DFT results

[r²SCAN] BaCd2O3 (space group P-3m1): ΔHf = -1.7 eV per atom
[r²SCAN] Ta3Ti2B6 (space group Amm2): ΔHf = -1.0 eV per atom
[r2SCAN+U] Cu24PbBa7O32 (space group Fmmm): ΔHf = -1.3 eV per atom
[r²SCAN] YTa(PO4)2(SeO4) (space group Cc): ΔHf = -2.4 eV per atom